interstitial oxygen in amorphous InGaZnO₄ quenched at 270 K/ps (at a site where it rests at charge 0 as a peroxide ion, with O bonded to Ga at 1.90 Å, Ga at 2.04 Å, and O bonded to In at 2.31 Å, Zn at 2.31 Å, In at 2.63 Å) was studied in HSE06 (relaxed in HSE06) (remark: a learned potential made the glass; not checked against measurements, and a related check on crystals missed; the RPA puts such levels lower in energy; one site in one model), where its (0/−2) transition level below the conduction band equals 0.98 eV.